compound & space group & case & functional & remark & result \\
\hline
HfO$_{10}$Sn$_4$ & Cmmm & - & DFT-r2SCAN & - & density 7.38 g/cm³; energy above competing phases 10 meV/atom; cohesive energy 5.43 eV/atom \\
FeOF & Pbam & - & r2SCAN+U & - & shear modulus 67 GPa; Young's modulus 173 GPa \\
B$_6$IrO$_{12}$ & R$\bar{3}$ & - & r2SCAN+rVV10 & - & shear modulus 26 GPa; Young's modulus 61 GPa \\
ordered Hg$_{0.5}$Zn$_{0.5}$Cl$_2$ & I222 & - & DFT-HSE06 & - & calculated least direct gap 3.63 eV \\
Hf3Zr6N & Cmc21 & - & DFT-r2SCAN & - & volume 21.2 Å³/atom \\
BaMnO$_2$ & P3$_1$21 & (01$\bar{1}$2) facet & r2SCAN+U & - & surface energy 0.86 J/m2 \\
C$_9$Sc$_4$V$_6$ & C2/m & (510) facet & DFT-r2SCAN & - & surface energy 1.38 J/m2 \\
Mo$_{15}$RuW$_{16}$ & Immm & - & DFT (LDA) & - & volume 15.2 Å³/atom \\
NiCr2O7 & Pa-3 & - & r2SCAN+U & - & bulk modulus 39 GPa \\
(01-12) rhombohedral PrIrH$_6$ surface & R-3m & - & DFT-r2SCAN & 4f levels left out & ionization energy 6.30 eV \\
Na2Ir2O7 & I41md & - & DFT-r2SCAN & - & shear modulus 69 GPa; Young's modulus 178 GPa \\
Pd5Sb & C2/m & - & DFT-r2SCAN & - & shear modulus 40 GPa; Young's modulus 111 GPa \\
Mg5Zn2O7 & R-3m & - & DFT-HSE06 & - & calculated band gap 4.37 eV \\
GeSe (germanium monoselenide) & Pca2$_1$ & - & r2SCAN+D4 & - & barrier to sliding 1.10 meV/Å² \\
AuCu$_4$Sc & F$\bar{4}$3m & He$_{i}$ center & DFT-r2SCAN & in a cell of 24 atoms & binding energy of one added He atom -3.04 eV; volume that one added He atom takes up 9.8 Å³ \\
N$_8$Sc$_5$Ta$_2$ & Cmcm & - & DFT-r2SCAN & - & density 6.93 g/cm³; energy above competing phases 30 meV/atom; cohesive energy 6.83 eV/atom; states at Fermi level 0.18 per eV per atom \\